Simulation summary

- Mg2Zn2Al (P4/mbm), (100) surface, 16.5 Å film: DFT-LDA (remark: doubtful: it includes the strain energy of another functional's geometry) surface energy 1.1 J/m2
- Y3C (Immm), (010) surface, 5.0 Å film: r2SCAN meta-GGA surface energy 0.9 J/m2
- BaPtZn (P63/mmc), (11-20) surface, 8.8 Å film: HSE06 hybrid DFT (remark: doubtful: it includes the strain energy of another functional's geometry) surface energy 0.7 J/m2
- (001)-oriented La2Ni3Si2 surface (#12), t_film = 17.8 Å: r2SCAN+rVV10 (remark: doubtful: it includes the strain energy of another functional's geometry) surface energy 1.6 J/m2
- (010)-oriented Ca2ZrSnS6 surface (#14), t_film = 3.5 Å: DFT (PBEsol) surface energy 0.8 J/m2
- (11-20)-oriented Sc4IrCoNi2 surface (#166), t_film = 8.9 Å: HSE06 hybrid DFT (remark: doubtful: it includes the strain energy of another functional's geometry) surface energy 1.6 J/m2
- (10-11)-oriented Sc4HfAl2 surface (#166), t_film = 4.1 Å: SOGGA (remark: doubtful: it includes the strain energy of another functional's geometry) surface energy 1.7 J/m2
- (100)-oriented MgPbSe2 surface (#12), t_film = 4.0 Å: DFT (PBEsol) surface energy 0.4 J/m2
- (11-20)-oriented MgIn6Sn2 surface (#164), t_film = 5.2 Å: r2SCAN meta-GGA surface energy 0.4 J/m2
- CdZn2SSe2 (I-4m2), (100) surface, 4.0 Å film: r2SCAN meta-GGA surface energy 0.3 J/m2
- (11-20)-oriented ScAuIn surface (#187), t_film = 7.0 Å: r2SCAN meta-GGA surface energy 1.2 J/m2
- (11-20)-oriented BaSc2S3 surface (#164), t_film = 3.8 Å: r2SCAN meta-GGA surface energy 0.7 J/m2
- (001)-oriented Sc6Rh5Ge surface (#71), t_film = 13.7 Å: r2SCAN meta-GGA surface energy 1.6 J/m2
- (100)-oriented BeZnS2 surface (#33), t_film = 15.5 Å: DFT (PBEsol) surface energy 0.6 J/m2
- (101)-oriented MgMn2Rh3 surface (#123), t_film = 11.4 Å: HSE06 hybrid DFT (remark: doubtful: it includes the strain energy of another functional's geometry) surface energy 1.8 J/m2
- (001)-oriented Pt2Cu surface (#63), t_film = 9.7 Å: PET-OMat-S (machine-learned potential) surface energy 1.9 J/m2
- (110)-oriented BaAg3Sb2 surface (#12), t_film = 4.4 Å: r2SCAN+SOC (remark: doubtful: it includes the strain energy of another functional's geometry) surface energy 0.6 J/m2
- (100)-oriented NbNiAs surface (#62), t_film = 9.4 Å: PET-OMat-S (machine-learned potential) surface energy 2.0 J/m2
- (11-20)-oriented InAl4As4Sb surface (#160), t_film = 8.3 Å: HISS (remark: doubtful: it includes the strain energy of another functional's geometry) surface energy 0.7 J/m2
- RhPtCu2 (R3m), (11-20) surface, 6.6 Å film: HSE06 hybrid DFT (remark: doubtful: it includes the strain energy of another functional's geometry) surface energy 1.9 J/m2
- (110)-oriented CaSc4Ga5 surface (#123), t_film = 9.5 Å: DFT (PBEsol) surface energy 1.1 J/m2
- (100)-oriented orthorhombic perovskite YGaO3 surface, t_film = 11.1 Å: DFT-LDA (remark: doubtful: it includes the strain energy of another functional's geometry) surface energy 1.6 J/m2
- TaMo10 (C2/m), (100) surface, 16.8 Å film: EAM (force field) surface energy 2.6 J/m2
- (001)-oriented NbCoSi surface (#129), t_film = 18.5 Å: HSE06 hybrid DFT (remark: doubtful: it includes the strain energy of another functional's geometry) surface energy 2.7 J/m2
- (110)-oriented Ni3Sn2Sb surface (#63), t_film = 11.8 Å: r2SCAN meta-GGA surface energy 1.3 J/m2
- (110)-oriented Hf5VRu4 surface (#123), t_film = 9.1 Å: HSE06 hybrid DFT (remark: doubtful: it includes the strain energy of another functional's geometry) surface energy 2.2 J/m2
- (11-20)-oriented MnHgTe2 surface (#166), t_film = 3.8 Å: HSE06 hybrid DFT (remark: doubtful: it includes the strain energy of another functional's geometry) surface energy -0.2 J/m2
- Rh3Pt (P63/mmc), (0001) surface, 4.4 Å film: DFT (PBEsol) surface energy 2.1 J/m2
- (110)-oriented BaMgH4 surface (#63), t_film = 11.8 Å: PET-OMAD-S (machine-learned potential) surface energy 0.6 J/m2
- (100)-oriented PdF4 surface (#43), t_film = 6.9 Å: DFT-LDA (remark: doubtful: it includes the strain energy of another functional's geometry) surface energy 1.1 J/m2
- CaPd2Sb (Pnma), (110) surface, 7.8 Å film: DFT (PBEsol) surface energy 1.0 J/m2
- (010)-oriented Nb8Fe surface (#69), t_film = 14.5 Å: r2SCAN meta-GGA surface energy 2.4 J/m2